DFT results

DFT-HSE06 gives a nitrogen interstitial (N_i) in monoclinic Ga2O3 (charge 0, spin 1/2, about C1 symmetry, nucleus: O with 3 Ga at 1.83 to 1.94 Å, 2.88 Å from the atom with the most spin) an a_iso(¹⁷O) of -5.36 MHz, an A_dip(¹⁷O) (A∥ = A_iso + 2A_dip) of -2.08 MHz, an eQV_zz/h at the ¹⁷O nucleus of 5.56 MHz, a η_Q of 0.38, a site spin magnetisation (Voronoi-cell integration) of 0.012 electrons and a local s-channel spin population (PAW-sphere projection) of 0.001 electrons.